DFT results

Calculations on a CaY$_{3}$(10$\bar{1}$1) slab (P6$_{3}$/mmc) (8.5 Å thick) with LDA yield a density of states N(E) averaged over approximately E$_{F}$ ± 0.2 eV of 2.219 states/eV per atom.
Calculations on a ScZnIn$_{2}$(001) slab (Cmcm) (12.4 Å thick) with PBEsol yield a density of states N(E) averaged over approximately E$_{F}$ ± 0.2 eV of 0.734 states/eV per atom.
With r²SCAN, we obtain for a CoNbGe$_{2}$(101) slab (P4/nmm) (13.5 Å thick) a density of states N(E) averaged over approximately E$_{F}$ ± 0.2 eV of 0.548 states/eV per atom.
With r²SCAN, we obtain for a (110)-oriented film of AuSn (slab thickness of about 15 Å) a density of states N(E) averaged over approximately E$_{F}$ ± 0.2 eV of 0.397 states/eV per atom.
Calculations on a Sr$_{2}$Cu(101) slab (I4/mcm) (5.1 Å thick) with PBEsol yield a density of states N(E) averaged over approximately E$_{F}$ ± 0.2 eV of 0.882 states/eV per atom.
With HSE06, we obtain for a Pd$_{3}$Au$_{8}$(100) slab (C2/m) (8.6 Å thick) a density of states N(E) averaged over approximately E$_{F}$ ± 0.2 eV of 0.218 states/eV per atom.
With vdW-DF-cx, we obtain for the (010) surface of IrCo5Al6 (Cmmm) (6.1 Å film) a density of states N(E) averaged over approximately E$_{F}$ ± 0.2 eV of 0.855 states/eV per atom.
Calculations on the (101) surface of PdZnIn4 (P4/mmm) (7.4 Å film) with EV93 yield a density of states N(E) averaged over approximately E$_{F}$ ± 0.2 eV of 0.488 states/eV per atom.
With rev-vdW-DF2, we obtain for RuGeSi (P4/nmm) a density of states N(E) averaged over approximately E$_{F}$ ± 0.2 eV of 0.283 states/eV per atom.
Calculations on the (110) surface of Au4Ag (C2/m) (10.3 Å film) with r2SCAN+SOC yield a density of states N(E) averaged over approximately E$_{F}$ ± 0.2 eV of 0.266 states/eV per atom.
Calculations on a LaYS$_{2}$(11$\bar{2}$0) slab (R$\bar{3}$m) (3.9 Å thick) with BLYP (remark: doubtful) yield a density of states N(E) averaged over approximately E$_{F}$ ± 0.2 eV of 0.983 states/eV per atom.
With rev-vdW-DF2, we obtain for V$_{4}$SnC$_{2}$Se (P$\bar{6}$m2) a density of states N(E) averaged over approximately E$_{F}$ ± 0.2 eV of 0.706 states/eV per atom.
Calculations on Ba$_{2}$Sr$_{7}$ (P$\bar{3}$m1) with HSE06 yield a density of states N(E) averaged over approximately E$_{F}$ ± 0.2 eV of 1.282 states/eV per atom.
Calculations on a Pt$_{3}$Sn$_{4}$(001) slab (C2/m) (5.4 Å thick) with r2SCAN+SOC (remark: doubtful) yield a density of states N(E) averaged over approximately E$_{F}$ ± 0.2 eV of 0.594 states/eV per atom.
With PBEsol+SOC, we obtain for a (0001)-oriented film of Rh$_{2}$Pd$_{3}$ (≈11-Å-thick layer, film plane {111} in the underlying cubic frame, outermost Rh exchanged for Cu) a density of states N(E) averaged over approximately E$_{F}$ ± 0.2 eV of 1.133 states/eV per atom.
With HSEsol, we obtain for the (101) surface of Ta4NbMo5 (P4/mmm) (9.4 Å film) a density of states N(E) averaged over approximately E$_{F}$ ± 0.2 eV of 0.671 states/eV per atom.
With HSE06, we obtain for a (100)-oriented film of BaNi$_{2}$Si (slab thickness of about 10 Å) a density of states N(E) averaged over approximately E$_{F}$ ± 0.2 eV of 0.385 states/eV per atom.
With MVS, we obtain for a (11$\bar{2}$0)-oriented film of YNi$_{2}$Ga (around 12 Å in thickness, indices relative to the ordered structure's axes, outermost Ga exchanged for In) a density of states N(E) averaged over approximately E$_{F}$ ± 0.2 eV of 0.714 states/eV per atom.
With LDA, we obtain for a (100)-oriented film of PdZrSb$_{2}$ (thickness: approx. 8 Å, indexing: ordered cell) a density of states N(E) averaged over approximately E$_{F}$ ± 0.2 eV of 0.676 states/eV per atom.
Calculations on a (11$\bar{2}$0)-oriented film of CaCu$_{2}$Al (about 10 Å thick, with gallium in place of the outermost aluminum) with PBEsol yield a density of states N(E) averaged over approximately E$_{F}$ ± 0.2 eV of 0.572 states/eV per atom.
Calculations on a (100)-oriented surface of uranium borocarbide (UBC) (Cmcm) (9.0 Å thick) with SG4 yield a density of states N(E) averaged over approximately E$_{F}$ ± 0.2 eV of 1.312 states/eV per atom.
With PBEsol, we obtain for a (100)-oriented film of Co$_{3}$Pt$_{2}$Ni$_{4}$ (around 11 Å in thickness, indices relative to the ordered structure's axes, outermost Ni exchanged for Cu) a density of states N(E) averaged over approximately E$_{F}$ ± 0.2 eV of 1.224 states/eV per atom, a spin polarisation of the electronic states near the Fermi level of -67.75 % and a maximum site-projected spin moment of 1.996 μB.
Calculations on a Pt$_{4}$AuCu(110) slab (P4/mmm) (3.9 Å thick) with AM05 yield a density of states N(E) averaged over approximately E$_{F}$ ± 0.2 eV of 1.658 states/eV per atom.
Calculations on a two-dimensional (2D) nanosheet of V$_{3}$S$_{2}$ (I4/mmm) (3 ML) with r2SCAN+D3(BJ) yield a density of states N(E) averaged over approximately E$_{F}$ ± 0.2 eV of 0.605 states/eV per atom.
With PBEsol, we obtain for the (010) surface of LaRhGe (C2/m) (8.8 Å film) a density of states N(E) averaged over approximately E$_{F}$ ± 0.2 eV of 0.758 states/eV per atom.
Calculations on a Zr$_{3}$Ir$_{2}$RhGa$_{3}$(10$\bar{1}$0) slab (P$\bar{6}$2m) (6.2 Å thick) with HSE06 yield a density of states N(E) averaged over approximately E$_{F}$ ± 0.2 eV of 0.680 states/eV per atom.
Calculations on a Pt$_{2}$CuIn(100) slab (I4/mmm) (6.0 Å thick) with HSE12s yield a density of states N(E) averaged over approximately E$_{F}$ ± 0.2 eV of 0.221 states/eV per atom.
Calculations on a (010) film of FeCo2B (about 10 Å thick, with Mn for the outermost Co) with r²SCAN yield a density of states N(E) averaged over approximately E$_{F}$ ± 0.2 eV of 0.668 states/eV per atom, a spin polarisation of the electronic states near the Fermi level of -37.16 % and a maximum site-projected spin moment of 3.710 μB.
With r2SCAN+rVV10, we obtain for a BaCo$_{2}$B$_{2}$(101) slab (I4/mmm) (13.7 Å thick) a density of states N(E) averaged over approximately E$_{F}$ ± 0.2 eV of 0.423 states/eV per atom.
With HSE06, we obtain for a BaSrRhGe(11$\bar{2}$0) slab (R3m) (8.6 Å thick) a density of states N(E) averaged over approximately E$_{F}$ ± 0.2 eV of 0.502 states/eV per atom.
Calculations on an Ag$_{4}$Zn$_{2}$Ga$_{5}$(001) slab (C2/m) (6.3 Å thick) with r2SCAN+SOC (remark: doubtful) yield a density of states N(E) averaged over approximately E$_{F}$ ± 0.2 eV of 0.391 states/eV per atom.
Calculations on a (110)-oriented film of HfAuCuIn (about 9 Å thick, with nickel in place of the outermost copper) with HSE06 yield a density of states N(E) averaged over approximately E$_{F}$ ± 0.2 eV of 0.489 states/eV per atom.